| formula | case | method | remark | result |
|---|---|---|---|---|
| hydroxylated m-ZrO2 (001) bearing 7.5 bridge-bonded OH groups per nm² | recoil ejection of OH from the surface, outward momentum normal to the surface imparted to the entire OH moiety, attached via 2 O–Zr bonds with its O lying 0.48 Å beneath the topmost atom, 1.07 nm² simulation cell, 0 K | HSE06 on r2SCAN geometries | not checked against measurements | frozen-atom removal energy (to take neutral OH far away with every atom frozen) 5.68 eV |
| formation of [Ge(H3SiO4)2(OH)3]⁻ from [Ge(H3SiO4)2(OH)2] and H2O in aqueous solution with release of H⁺ | ligand, in any protonation state: silicate | r2SCAN-D4/SMD//B3LYP-D4 with no outer waters and a literature proton hydration energy | the same calculation in ωB97M-V/SMD missed its lab check; the method's mean absolute error on like measurements is 4.0 log units | pKa at 25 °C 5.9 |
| otherwise clean GaAs(001)-c(4×4)α | reaction CH3* + H* → CH4(g) (recombinative desorption) at the two atoms of one dimer (Ga-CH3 and As-H), the dimer is the middle one of its block, 1.28 nm² cell | HSE06-D3(BJ)//r2SCAN+rVV10 | r2SCAN+rVV10 missed its lab check on barriers; the surface rearranged as it relaxed | activation barrier 1.58 eV; reverse barrier (from the adsorbed products) 1.95 eV |
| bare CoSi2(111), ending in a Si-Co-Si trilayer | ordered monolayer of the amine C6H7N (R-NH2 → RNH2*, R = phenyl), 3.28 × 10¹⁴ molecules/cm², 2 per cell | rev-vdW-DF2 | not checked against measurements; not every molecule is bonded to the surface | reaction energy per molecule (from the uncoated surface and the gas, negative if favourable) -0.99 eV; reaction energy per area (from the uncoated surface and the gas, negative if favourable) -3.2 eV/nm² |